First-principles data

Y3Sc5N8 (Cmm2, No. 35), C_N (site 4 of 4), 12.5% C substitution
functional: LDA
unit-cell edge length a: 6.495 angstrom
b lattice parameter: 9.258 angstrom
c-axis length: 6.526 angstrom
doped-site bond distance d_avg, averaged over the 6 nearest neighbours: 2.341 angstrom
lattice volume change on a per-atom basis: 1.407 %

Sb2Se2Te, V_Se^0 in a sheet, 35-atom supercell, elemental reference states
functional: SevenNet-l3i5 (machine-learned potential)
defect formation energy: 0.7 eV

TlI (I4/mmm, No. 139), I_i^0, in-plane strain: +1% biaxial, plane: (001), cell size: 32 atoms, μ_I at the I-rich limit
functional: PBE
defect formation energy: 1.1 eV

NbMoW2Te8 (Pm)
functional: PBE+D3(BJ)
V/N: 25 Å3/atom

Sr3P4(010) slab (Fdd2, No. 43), 12.9 Å thick layer
functional: PBE0@PBE
computed E_gap: 2.2 eV

anhydrite (CaSO4)
functional: HSE06@PBE
computed E_gap: 8.1 eV

HfSSe (P3m1), sheet, 3 layers
functional: r2SCAN+rVV10
ionization potential: 6.0 eV

W2Mo2GeSi7 (Pm), neutral Ge-on-Mo antisite (site 2 of 2), 24-atom cell, from the pure elements
functional: BLYP
remark: doubtful: it includes the strain energy of another functional's geometry
defect formation energy: 6.1 eV

CrSi2-type NbGe2
functional: MACE-MPA-0 (machine-learned potential)
E_f: -0.4 eV per atom
measured: formation enthalpy -20.8 kcal/mol, or -0.301 eV/atom (298 K)

Ga5P2As3 (Imm2)
functional: PET-OMAD-S+D3(BJ) (machine-learned potential)
Debye temperature (elastic): 343.4 K

hexagonal antiperovskite NaBa3N(11-20) slab, 12.5 Å thick layer
functional: PBEsol
surface energy γ: 0.3 J/m2

ordered Ga0.25In0.75As (R3m, No. 160)
functional: PBE
V/N: 28 Å3/atom

SnSi2Ge3(11-20) slab (P3m1, No. 156), H-terminated 6.0 Å slab
functional: HSE06
electron affinity χ: 3.0 eV

HfGeO4 (Cmmm, No. 65), V_O^0 (next to 1 Ge and 2 Hf), 24-atom supercell, elemental reference states
functional: PBE
remark: doubtful: it includes the strain energy of another functional's geometry
defect formation energy: 4.7 eV

PdNiSi2(010) slab (Pmn2_1, No. 31), 5.4 Å thick layer
functional: PBEsol
surface energy γ: 1.9 J/m2

Hf2NbCN2 (P3m1, No. 156), C_i^0, 24-atom supercell, elemental reference states
functional: optB88-vdW
remark: doubtful: it includes the strain energy of another functional's geometry
defect formation energy: 4.2 eV